## LiNaBi2Se4 (lithium sodium bismuth selenide) (space group P2/m, No. 10)
r2SCAN results
ΔEf: -0.83 eV per atom

## Fe-Ir-Rh compound FeIr2Rh (space group I-4m2, No. 119)
HSE06 results
calculated band gap: 0.00 eV

## Mn6S4SeTe (space group Cm, No. 8), on the lattice of Cd6S4SeTe
r2SCAN results
nearest-neighbor distance averaged over all atoms: 2.563 Å
mean Mn-site bond distance (CN = 4): 2.616 Å

## Ca3Ag2Ga (space group P4/mmm), +1% biaxial strain in the (100) plane
HSE06 results
calculated band gap: 0.00 eV

## La-Tl-Sn compound La3Tl4Sn2 (space group C2/m, No. 12)
WC results
calculated band gap: 0.00 eV

## Ta3Nb2CN4 (space group P3m1, No. 156)
SG4 results
D(E) averaged from about 0.2 eV below to about 0.2 eV above EF: 0.301 states/eV per atom

## V4ZnC2As (space group P-6m2, No. 187)
PBEsol results
second-order elastic constant C33: 295.4 GPa
second-order elastic constant C44: 139.3 GPa
νH: 0.233
vL (polycrystal): 7.306 km/s
transverse sound velocity vt of the polycrystalline aggregate: 4.308 km/s
Debye temperature (elastic): 627.9 K

## MgMnSn2O6 (magnesium manganese tin oxide) (space group R3, No. 146)
r2SCAN results
effective mass of electrons: 0.28 m₀

## Ti2CoN2 (titanium cobalt nitride) (space group I4/mmm, No. 139), on the lattice of Hf2CoN2
HSE06 results
calculated band gap: 0.00 eV

## CrBiS2 (chromium bismuth sulfide) (space group R-3m, No. 166)
PBEsol+DMFT results
maximum dynamically screened moment of a d shell in the paramagnetic state: 3.097 μ_B
largest instantaneous d-shell moment m_inst: 3.321 μ_B

## Sc-Ru-Zn compound ScRuZn5 (space group P4/mmm, No. 123), on the lattice of ScRuAl5
r2SCAN results
D(E) averaged from about 0.2 eV below to about 0.2 eV above EF: 0.633 states/eV per atom
second-order elastic constant C11: 113.3 GPa
second-order elastic constant C12: 40.75 GPa
second-order elastic constant C13: 86.52 GPa
second-order elastic constant C33: 90.84 GPa
second-order elastic constant C44: 55.27 GPa

## Cs2CdZnF6 (cesium cadmium zinc fluoride) (space group Fm-3m, No. 225)
PBEsol results
ΔEf: -2.48 eV per atom